Calculated properties

crystal & system & theory & remark & result \\
\hline
CF$_{3}$COOH on clean monoclinic ZrO$_{2}$($\bar{1}$11) & coverage 0.75 per nm², intact & r2SCAN+rVV10 & not checked against measurements; at best metastable, as a reacted form is lower in r2SCAN+rVV10; a bond of the surface opens & adsorption energy (negative if bound) -2.18 eV \\
O$_{2}$/Rh(211) with 1.7 EtCp nm⁻² preadsorbed & 1.78 nm² cell & RPBE//rev-vdW-DF2 & the same calculation in rev-vdW-DF2 missed its lab check on clean surfaces; it may split as it lands & adsorption energy (negative if bound) -1.74 eV \\
SiH$_{3}$CH$_{3}$ adsorbate on the NiSi(111) slab with mixed Ni–Si termination and a pre-existing Cl adlayer of 6.9 atoms/nm² & 1.16 nm² cell & r2SCAN+rVV10//rev-vdW-DF2 & the same calculation in rev-vdW-DF2 missed its lab check on clean surfaces & adsorption energy (negative if bound) -0.49 eV \\
Mo((CH3)3CN)2Cl2 adsorbed on Mo(110) precovered with 11.4 H per nm² & 1.75 nm² cell & r2SCAN+rVV10//rev-vdW-DF2 & the same calculation in rev-vdW-DF2 missed its lab check on clean surfaces & adsorption energy (negative if bound) -4.81 eV \\
SiMe3(NHSiMe3) adsorbed on Ge(100)-(2×1), with one OH and one H on each dimer, and every OH on the same side of the row & coverage 0.78 per nm², intact & ωB97M-V//r2SCAN+rVV10 & not checked against measurements & adsorption energy (negative if bound) -0.96 eV \\
Zr(NMe2)4 adsorbed on Si(111), with one Cl on each top Si atom & coverage 0.87 per nm², intact & r2SCAN+rVV10 & not checked against measurements; the gap nearly closes, so it's sensitive to the cell and method & adsorption energy (negative if bound) -0.63 eV \\
SiH2I2 adsorbed on Si-terminated NiSi2(111) precovered with 7.8 CO per nm² & 1.15 nm² cell & RPBE//rev-vdW-DF2 & the same calculation in rev-vdW-DF2 missed its lab check on clean surfaces; the surface itself rearranges; the layer rearranges into a lower form than its reference; the layer has a lower arrangement that the search missed; the layer is metastable & adsorption energy (negative if bound) 0.31 eV; change in adsorption energy from the clean surface (positive if weaker) 0.06 eV \\
SiHCl$_{3}$ adsorbate on the Si termination of CoSi$_{2}$(111) with an existing PF$_{3}$ adlayer (1.8 PF$_{3}$ nm⁻²) & 1.12 nm² cell & r2SCAN+rVV10//rev-vdW-DF2 & the same calculation in rev-vdW-DF2 missed its lab check on clean surfaces & adsorption energy (negative if bound) -0.49 eV; change in adsorption energy from the clean surface (positive if weaker) -0.09 eV \\
(2,4-dimethylpentadienyl)(ethylcyclopentadienyl)ruthenium adsorbed on bare RuO2(110) & coverage 0.85 per nm², intact & r2SCAN+rVV10 & this method missed its lab check; partly dissociated, with a bond stretched by over 18%; the slab's magnetism is unchecked; the slab's magnetism is probably much exaggerated & adsorption energy (negative if bound) -2.51 eV \\
CH3Br adsorbed on Mo/Si-terminated tetragonal MoSi2(110) & - & RPBE//rev-vdW-DF2 & the same calculation in rev-vdW-DF2 missed its lab check & adsorption energy (negative if bound) -0.20 eV; formation energy (against CH4(g), HBr(g) and H2(g)) 0.64 eV \\
RuO4 adsorbed on a free monolayer of h-BN & coverage 0.74 per nm², intact & rev-vdW-DF2//r2SCAN+rVV10 & not checked against measurements & adsorption energy (negative if bound) -0.29 eV \\
adsorbed SiCl$_{4}$ on Si-terminated Mo$_{3}$Si(110) carrying 11.8 pre-adsorbed N per nm² & 1.35 nm² cell & optB88-vdW//rev-vdW-DF2 & the same calculation in rev-vdW-DF2 missed its lab check on clean surfaces; the surface itself rearranges; the layer rearranges into a lower form than its reference; may include a further rebuilding of the surface & adsorption energy (negative if bound) -0.64 eV; change in adsorption energy from the clean surface (positive if weaker) -0.10 eV \\